We ran r²SCAN with HSE06 band edges on Cl on O's site in SrY2O4 (Fd-3m) (remark: further charges may be stable) and found that its N_unpaired (q = +1) is 0.00 and its N_unpaired (q = 0) is 1. We ran r²SCAN+rVV10 with HSE06 band edges on Zr on Y's site in Sr2YAlTe5 (Cmc21) (remark: further charges may be stable) and found that its N_unpaired (q = +1) is 0.00 and its N_unpaired (q = 0) is 1. When Sc on Zn's site in rutile ZnF2 (P42/mnm) is calculated with r²SCAN with HSE06 band edges (remark: further charges may be stable), the N_unpaired (q = +1) is 0.00 and the N_unpaired (q = 0) is 1. We ran r²SCAN with HSE06 band edges on Va_Nb in potassium triniobate (No. 63) (4c position, (x, y, z) = (0, 0.76, 0.25)) and found that its N_unpaired (q = +3) is 2, its N_unpaired (q = +2) is 1, its N_unpaired (q = +1) is 0.00, its N_unpaired (q = 0) is 1, its N_unpaired (q = -1) is 2 and its N_unpaired (q = -2) is 1.